Computed values

Compound  Symmetry  System  Theory  Remark  Result
CN adsorbed on Si-terminated tetragonal WSi2(112)  -  cell cross-section 1.24 nm^2  rev-vdW-DF2  not checked against measurements; the surface itself rearranges; at best metastable in rev-vdW-DF2; may be far too high, as forms that rebuild the surface were set aside  coverage-dependent average formation energy per adsorbate, θ = 14.5 nm⁻², relative to CH4, NH3 and H2 in the gas phase 2.93 eV
gas-phase dissociation Si(nBu)F2⁻ → SiF2⁻ + nBu  -  -  ωB97M-V//ωB97X-D3(BJ)  not checked against measurements  reaction energy for dissociation at 0 K 3.03 eV
amorphous Si3N4 with 4.3 NH2 and 4.3 NH per 100 Å² of surface  -  reaction GeH4 → GeH3* + H* (with the H going to the surface's N, opening one of the surface's Si-N bonds), 1.16 nm² supercell, gas pressure 10 Pa  transition-state theory on ωB97M-V//r2SCAN+rVV10  r2SCAN+rVV10 missed its lab check on sticking probabilities; its edge-sharing tetrahedra may be unusually reactive; one patch of a glass that a learned potential made; the slab has a lower form  Arrhenius activation energy E_a with the adsorbed state as initial state, T = 250 °C 1.29 eV; common logarithm of the forward reaction rate coefficient (per second, from the adsorbed state) at 250 °C -0.2; log10(k_rev/s⁻¹) at 250 °C 5.2; log10 of the forward rate per site in s⁻¹ at 250 °C, ignoring the reverse reaction -7.7
amorphous SiO2 with 4.1 OH groups/nm²  -  C atom (in C2H5Ga; bonded to 3 H and C) of the adsorbed product of the step O-H* + O-GaEt2* → (O)2GaEt* + C2H6 (earlier: GaEt3 binds at O-H and loses Et as C2H6), surface coverage 0.69 nm⁻²  r2SCAN ΔSCF on r2SCAN+rVV10 geometries  not checked against measurements; one small patch, and a learned potential made the glass; the surface is metastable, as it has a lower form; the product may have lower forms  ΔE_B(C 1s) relative to C bound to 3 H and C in the free Ga(C2H5)3 molecule 0.19 eV; initial-state part of the C 1s shift (relative to C bonded to 3 H and C in gaseous GaEt3) 0.87 eV; final-state (screening) part of the C 1s shift (relative to C bonded to 3 H and C in gaseous GaEt3) -0.68 eV
breaking of the Si–C bond in Si(CH2SiH3)2(OH)-CH2SiH3 (model cluster for SiC or SiCO) by aqueous HF  -  with 3 extra water molecules treated explicitly, 1 mol L⁻¹ etchant, via a dissociative pathway  r2SCAN-D4/SMD//B3LYP-D4  this method missed its lab check; no saddle was found, so a constrained structure stands in for it; in ωB97M-V/SMD it lies below a neighboring minimum, so is no barrier from that side  ΔG(isolated reactants → transition state 2) for Si–C cleavage accompanied by H transfer at 25 °C 124.8 kJ/mol
m-hafnium dioxide  -  vacancy–In complex (v_O–In_Hf), O site surrounded by 3 Hf atoms averaging 2.08 Å away, m_tot(q = -1) = 0 μB, m_tot(q = -2) = 1 μB  HSE06  the host also self-traps holes; such energies were too low in their lab check  vertical luminescence energy for valence-band hole capture, initial defect charge -2 4.59 eV
free-standing (100) slab of polar orthorhombic (Pca21) ZrO2 with 6 cation layers  -  2 Y_Zr (top cation layer) + 1 V_O per 1×2 cell, cell area 51 Å², clean slab, polar axis ∥ [001]  r2SCAN on r2SCAN+rVV10 geometries  not checked against measurements; the doped film is only metastable  E_sol vs. Y2O3 (bixbyite, consumed) and ZrO2 (monoclinic, released) 0.305 eV per Y; doping-induced change in the vacuum level difference (dopant-side surface minus opposite surface) -0.93 eV
Si-Si bond-breaking attack of OH⁻(aq) on the SiH(SiH3)(OH)-SiH3 cluster model of silicon  -  explicit solvation by 3 further H2O, 1 mol dm⁻³ etchant, by an associative mechanism  DLPNO-CCSD(T)/CBS//B3LYP-D4 plus ωB97M-V/SMD solvation  this method missed its lab check  Gibbs free energy barrier at 25 °C (largest rise from the reactants or any preceding minimum) 58.4 kJ/mol; common logarithm of the transition-state theory (TST) rate per bond per second in 1 molar etchant at 25 °C 2.6
copper  Fm-3m  coherent twin interface on the (111) plane, in-plane biaxial strain of +2% (positive = tensile)  PBEsol on r2SCAN geometries  not checked against measurements  planar fault energy 26.6 mJ/m²
amorphous InGaZnO4 of low density (5.24 g/cm³)  -  Ga atom (neighbours O at 1.75, 1.77 and 1.79 Å; nearest metal Zn at 3.19 Å; 2.48 Å from the defect) at an O vacancy (charge +2; the missing O was bonded to 2 In and 1 Ga; nearest metals In at 2.4 Å, Ga at 2.5 Å, In at 2.6 Å, Ga at 3.2 Å and In at 3.4 Å)  HSE06 ΔSCF on r2SCAN geometries  not checked against measurements; a learned potential made the glass; without the cell's charged background, about 0.2 eV higher per unit of positive charge  Ga 2p XPS binding energy shift vs. the mean over Ga atoms in the defect-free film 1.79 eV
fcc Ir(100) under a thin melt-quenched SiC layer  -  layer of 44 atoms per nm², mean of 2 samples, 118 Å² surface cell  PBEsol + Boltzmann transport  the same calculation in r2SCAN missed its lab check; a learned potential made the layer  diffuse scattering fraction 1 - p (0 for specular scattering) 0.706; surface-scattering contribution to the resistivity–thickness product per surface, thick-film limit 5.18 μΩ cm nm
SrNb4O6  P4/mmm  structure optimized with r2SCAN  r2SCAN  -  ρλ along the a axis at constant λ 17.7 ×10⁻¹⁶ Ω m²; ρ₀λ product along c (constant mean free path approximation) 475 ×10⁻¹⁶ Ω m²; product of bulk resistivity and electron mean free path ρ_0λ (constant λ, conductivity averaged over directions) 26.1 ×10⁻¹⁶ Ω m²
surface-bound AlCl4 on aluminum-terminated Al3Ta(110)  -  -  rev-vdW-DF2  -  Bader charge on the adsorbate (net) -1.87 e; work-function difference between the surface with and without the adsorbate, one adsorbate per 1.4 nm² 0.57 eV; top harmonic vibrational frequency of the adsorbed species 306 cm-1
Cs adatom on free-standing 1H-WSe2 monolayer with a W monovacancy  -  adatom site after deposition from below  r2SCAN+rVV10  -  net atomic charge of Cs from Bader analysis 0.88 e; Hirshfeld-partitioned spin magnetization on Cs 0.00 μB; M_tot 1 μB; shortest Cs-Se distance 3.45 Å
one extra H2O molecule (intact or dissociated into two OH groups) in amorphous In-Ga-Zn-O (In:Ga:Zn = 1:4:1)  -  at a site beside a void where it rests at charge 0 as two hydroxyls, with O bonded to Ga at 1.97 Å, In at 2.19 Å, and O bonded to Ga at 1.97 Å, Ga at 2.04 Å, Zn at 2.44 Å, Fermi level at the conduction band minimum, against water vapour  r2SCAN  a learned potential made the glass; not checked against measurements, and a related check on crystals missed; without dispersion; one site in one model; includes a lasting rearrangement of the glass  E_f (q = 0) -0.87 eV
a single Co adatom on two layers of pseudomorphic Cu on Co(0001)  -  -  RPBE  not checked against measurements; the added element's arrangement is assumed  hopping diffusion barrier E_hop along the lowest-barrier direction 0.015 eV